DFT results

DFT (r2SCAN) predicts that the H$_\text{i}$-Al$_\text{In}$ associate in bixbyite In$_{2}$O$_{3}$ (charge +1, C1 symmetry, local vibrational mode: the 4th highest of 4, in a phonon gap) has a normalized kinetic energy distribution (KED) weight in the mode for a neighboring O atom 0.98 Å away from the defect's H of 0.03 and a KE(O)/KE(mode) for O at 1.99 Å from defect Al (3rd highest ratio of 3 such atoms) of 0.03.
PBEsol (partly with r2SCAN force constants) + T-matrix and Boltzmann transport gives the point defect Be$_\text{Si}$ in β-Si$_{3}$N$_{4}$ (P6$_{3}$/m) (-2 charge state, 1 × 10²⁰ defects per cm³, excluding scattering by free carriers, isotropic average) (remark: the same calculation in r2SCAN missed its lab check on dopants that give free carriers; the defect's scattering is probably a little low; the change in the bonds probably reaches beyond the atoms calculated; this method makes the pure crystal's conductivity far too high; a defect's relative effect may be much too large) a relative decrease in lattice thermal conductivity κ$_{L}$ at 300 K of 20 %.
DFT (r2SCAN) predicts that an In atom (bonded to 6 O; 3.94 Å from the defect) at an O vacancy holding one H (charge +1; as H on metal; the missing O was bonded to 2 Ga and 1 Zn; nearest metals Ga at 1.9 Å, Zn at 1.9 Å, Ga at 2.4 Å, Ga at 2.4 Å and Ga at 3.4 Å) in amorphous In-Ga-Zn oxide (In:Ga:Zn = 2:1:1) (remark: not checked against measurements; a learned potential made the glass; without the cell's charged background, about 0.2 eV higher per unit of positive charge; with the core hole its sign may differ) has an initial-state chemical shift of the In 1s binding energy from its mean in the defect-free film of 0.30 eV and an initial-state contribution to the In 1s binding energy shift, referenced to the same atom with no defect present of 0.05 eV.
r2SCAN+rVV10 predicts that AlN(10-10), with one OH on each top Al and one H on each top N, after replacing 2.2 OH per nm² by F (cell area 0.93 nm²) (remark: from a provisional projection; the starting surface has a lower form) has a mean F-Al ICOHP for added F bonded to 1 Al of -7.57 eV and an avg. F-Al bond order from ICOBI, added F on 1 Al of 0.60.
r2SCAN+rVV10 predicts that a 3-layer stack of MoSi2N4 in AbBcBbA BcCaCcB AbBcBbA stacking (stacking order: bottom → top, anions: uppercase) (remark: not checked against measurements) has an E$_{VBM}$(Γ) − E$_{vac}$ (top side) of -5.446 eV, a VBM weight on layer 1 from the bottom of 42 %, a VBM weight on layer 2 from the bottom of 16 %, a VBM weight on layer 3 from the bottom of 42 %, an E$_{C}$(K) − E$_{vac}$,top of -3.692 eV and a CBM weight on layer 1 from the bottom of 0.00 %.
r2SCAN+rVV10 gives tetrakis(dimethylamido)hafnium adsorbed on a full inhibitor layer of C6H6 (bound by C6H6 → C6H6*; 2.5 per nm²) on bare (0001) face of ruthenium (supercell area of 1.57 nm²) (remark: not checked against measurements) a molecular E$_{ads}$, negative for exothermic adsorption of -0.85 eV.
r2SCAN+rVV10//rev-vdW-DF2 gives the surface reaction Al(C$_{2}$H$_{5}$)F$_{2}$_ads → AlF$_{2}$_ads + C$_{2}$H$_{5}$_ads at the Al/Co-terminated (110) surface of CoAl (remark: this method puts whole depositions too far uphill; the slab's lower magnetic state isn't used) a reaction energy with each species adsorbed separately of -0.38 eV.
hybrid DFT (HSE06) predicts that B on Te's site in free-standing monolayer 2H-MoTe2 (remark: a lower bound, as the guest's own compounds aren't counted; not checked against measurements) has a formation energy of the neutral defect (Mo-rich, B from α-B) of 2.06 eV and a formation energy of the neutral defect (Te-rich, B from α-B) of 2.56 eV.